Computed values

At the DFT (PBE) level, monoclinic In<sub>5</sub>AlAsNSb<sub>4</sub> (Pm) shows an In<sub>5</sub>AlAs<sub>2</sub>Sb<sub>4</sub>–In<sub>5</sub>AlN<sub>2</sub>Sb<sub>4</sub> mixing energy (Pm endmembers as reference) of 17.80 meV/atom.